Calculated properties

| Compound | Space group | System | Method | Calculated band gap [eV] |
|---|---|---|---|---|
| In3Ga2AsSb4 | R3m, rhombohedral | - | PBEsol0+SOC | 0.50 |
| chlorine (Cl) | P21/c, monoclinic | pressurized to 1.5 GPa | GW (G₀W₀@r2SCAN) | 4.63 |